r²SCAN predicts that Mn2ZnGa in P4/mmm has a unit cell dimension a of 3.856 Å and a unit-cell edge length c of 3.680 Å.
HSEsol predicts that K2AuAgO4 (010) in Amm2 (6.4 Å thin film) (remark: doubtful: it includes the strain energy of another functional's geometry) has a surface energy σ of 0.22 J/m².
HSE06 predicts that In substituting for Co in La2CoPtO6 in P21/c (1 in 4) has a net spin magnetization integrated over the cell of 8 μB and a largest single-site spin moment (m_max) of 2.664 μB.
SevenNet-0 (machine-learned potential) gives PbGeGa2F10 in C2 a maximum phonon frequency at Γ (simulation cell) of 545.0 cm^-1.
LDA gives ordered Ga0.5Al0.5Cl2 in P21/c (remark: doubtful: it includes the strain energy of another functional's geometry) a formation energy per atom of -1.43 eV per atom.
r²SCAN predicts that Co2GaSn3 in Fmm2 has a formation energy per atom of 0.07 eV per atom.
GAM gives In substituting for Al in a sheet of AlAsSiS (1 in 12) (remark: doubtful) a CBM depth below vacuum of 3.50 eV.
PBEsol gives RuSn3Pb5 in Amm2 a D(E) averaged from about 0.4 eV below to about 0.4 eV above EF of 0.578 states/eV per atom, a Voigt–Reuss–Hill shear modulus of 13.10 GPa, a VRH-averaged elastic modulus E of 36.31 GPa, a maximum phonon frequency at Γ (simulation cell) of 171.2 cm^-1, a ν (Hill average) of 0.386 and a speed of sound (longitudinal, polycrystalline) of 2.612 km s⁻¹.
HSE06 predicts that In10AlGaP12 in Cm has an average distance between Al and its 4 nearest neighbours of 2.416 Å and an average distance between Ga and its 4 nearest neighbours of 2.422 Å.
r²SCAN gives LaNi2Ga5 in Immm an average volume per atom of 16.8 Å3/atom.
HSE06 predicts that SrZnSn2 (010) in P21/m (4.5 Å thin film) (remark: doubtful: it includes the strain energy of another functional's geometry) has a surface energy σ of 0.61 J/m².
rVV10 predicts that a sheet of ordered Hf0.5Ti0.5Se1.25Te0.75 in Pm (3-layer) has a computed band gap of 0.00 eV.
rVV10 predicts that a neutral V interstitial in Mo3VS6Se2 in Cm (24-atom cell) has a spin polarization around the Fermi energy of 7.34 %, a net spin magnetization integrated over the cell of 2.638 μB and a largest single-site spin moment (m_max) of 1.884 μB.
mBEEF predicts that gold-site gallium in δ-AuSn (x_Ga = 6.25%) has a D(E) averaged from about 0.4 eV below to about 0.4 eV above EF of 0.360 states/eV per atom.
EAM (force field) predicts that Fe2PtPd (110) in P4/mmm (3.8 Å thin film) has a surface energy σ of 2.22 J/m².
DD-RSH-CAM predicts that P substituting for Al in 2H-CuAlO2 in P63/mmc (1 in 8) has a computed maximum bandgap in the neighbourhood of the Fermi energy of 2.928 eV and a computed energy gap between occupied and unoccupied states of 2.928 eV.
LDA gives TiPt2 in Immm (remark: doubtful: it includes the strain energy of another functional's geometry) a formation energy per atom of -0.91 eV per atom.
r²SCAN predicts that Ta4Pt in P-1 has a Debye temperature from elastic constants of 274.7 K.
r²SCAN+SOC gives the (100) surface of LuAlSi in Cmcm (7.9 Å film) (remark: doubtful) a D(E) averaged from about 0.2 eV below to about 0.2 eV above EF of 0.436 states/eV per atom.
LAK gives a neutral Zn vacancy (next to 6 Al and 3 Mg) in MgZnAl in P31m (27-atom cell, from the pure elements) (remark: doubtful: it includes the strain energy of another functional's geometry) a formation energy E_f of 0.89 eV.
SOGGA11 predicts that Nb4Co2Ag in Cmmm has a D(E) averaged from about 0.4 eV below to about 0.4 eV above EF of 1.099 states/eV per atom and an alloy formation enthalpy from the P6/mmm parent compounds Nb4Co3 and Nb4Ag3 of 61.30 meV per atom.
r²SCAN predicts that scandium-site titanium in Sc2Pt9Ni in P4/mmm (site fraction 1/4) (remark: doubtful: it includes the strain energy of another functional's geometry) has a substitution energy of 0.28 eV.
HSE06 predicts that a neutral cobalt-on-ruthenium antisite (site 1 of 4) in Ru7CoAl8 in Cmmm (32-atom cell, μi = μi(pure element)) (remark: doubtful: it includes the strain energy of another functional's geometry) has a formation energy E_f of 0.53 eV.
SOGGA predicts that platinum-site tin in L12 Pt3In in Pm-3m (site fraction 1/24) has a D(E) averaged from about 0.4 eV below to about 0.4 eV above EF of 0.510 states/eV per atom.